Calculated properties

Task: estimate the HSE result for ordered Hf₀.₂₅Zr₀.₇₅C in I4/mmm.
Answer: formation energy -1.02 eV/atom